According to r2SCAN + T-matrix and Boltzmann transport, Y on In's site in bixbyite In2O3 [Ia-3] (C2-symmetric In site, charge +2, no free-carrier scattering, 1e20 defects/cm³) (remark: this method missed its lab check on dopants that give free carriers; the defect's scattering is probably a little low) has a mean defect scattering rate of 0.5 THz phonons of 0.10 ns⁻¹, a mean defect scattering rate of 1 THz phonons of 1.6 ns⁻¹, a mean defect scattering rate of 1.5 THz phonons of 8.3 ns⁻¹, a mean defect scattering rate of 2 THz phonons of 29 ns⁻¹, a mean defect scattering rate of 3 THz phonons of 69 ns⁻¹ and a mean defect scattering rate of 4 THz phonons of 71 ns⁻¹.
At the r2SCAN + T-matrix and Boltzmann transport level, a Rh atom occupying a Ga lattice site in monoclinic Ga<sub>2</sub>O<sub>3</sub> (Ga(oct) site, charge state 0, [defect] = 1 × 10²⁰ cm⁻³) (remark: this method missed its lab check; the longest shear waves are probably too slow) shows a mean defect scattering rate of 1 THz phonons of 0.10 ns⁻¹.
According to PBEsol (partly with r2SCAN force constants) + T-matrix and Boltzmann transport, a vacancy on O's site in ZnInGaO4 [R3m] (ordered model, (1 Zn + 3 In)-coordinated O site, charge +2, no free-carrier scattering, 1e20 defects/cm³) (remark: the same calculation in r2SCAN missed its lab check on dopants that give free carriers; the defect's scattering is probably a little low; the real, disordered material conducts heat much less well; a lower structure may have been missed; this charge state may not be the stable one) has a mean defect scattering rate of 1.5 THz phonons of 3.5 ns⁻¹ and a mean defect scattering rate of 2 THz phonons of 20 ns⁻¹.
According to HSE06 (partly with r2SCAN force constants) + T-matrix and Boltzmann transport, a Pt atom occupying an Al lattice site in alpha-Al<sub>2</sub>O<sub>3</sub> [#167] (off-centre Pt configuration, q = -3, n<sub>def</sub> = 1 × 10^20 cm^-3, phonon–electron scattering omitted) (remark: the same calculation in r2SCAN missed its lab check on dopants that give free carriers; the defect's scattering is probably a little low) has a mean defect scattering rate of 2 THz phonons of 29 ns⁻¹, a mean defect scattering rate of 3 THz phonons of 510 ns⁻¹, a mean defect scattering rate of 4 THz phonons of 180 ns⁻¹, a mean defect scattering rate of 6 THz phonons of 370 ns⁻¹, a mean defect scattering rate of 8 THz phonons of 280 ns⁻¹ and a mean defect scattering rate of 12 THz phonons of 300 ns⁻¹.
At the PBEsol (partly with r2SCAN force constants) + T-matrix and Boltzmann transport level, a Hf atom occupying a Mg lattice site in MgO [#225] (q = +1, S = 1/2, n<sub>def</sub> = 1 × 10²⁰ cm⁻³, no scattering by free electrons or holes) (remark: the same calculation in r2SCAN missed its lab check on dopants that give free carriers; the defect's scattering is probably a little low; leaves out scattering by the defect's spin or reorientation; the force constants are rough; sensitive to a small gap between the defect's levels) shows a mean defect scattering rate of 2 THz phonons of 16 ns⁻¹, a mean defect scattering rate of 3 THz phonons of 220 ns⁻¹, a mean defect scattering rate of 4 THz phonons of 570 ns⁻¹, a mean defect scattering rate of 6 THz phonons of 140 ns⁻¹, a mean defect scattering rate of 8 THz phonons of 90 ns⁻¹ and a mean defect scattering rate of 12 THz phonons of 170 ns⁻¹.
At the PBEsol (partly with r2SCAN force constants) + T-matrix and Boltzmann transport level, substitutional Ir in C [#227] (q = -1, n<sub>def</sub> = 1 × 10²⁰ cm⁻³, no scattering by free carriers) (remark: the same calculation in r2SCAN missed its lab check on dopants that give free carriers; from a small supercell, whose images affect the defect strongly; the force constants are rough) shows a mean defect scattering rate of 4 THz phonons of 220 ns⁻¹, a mean defect scattering rate of 6 THz phonons of 160 ns⁻¹, a mean defect scattering rate of 8 THz phonons of 77 ns⁻¹, a mean defect scattering rate of 12 THz phonons of 130 ns⁻¹, a mean defect scattering rate of 16 THz phonons of 170 ns⁻¹ and a mean defect scattering rate of 24 THz phonons of 120 ns⁻¹.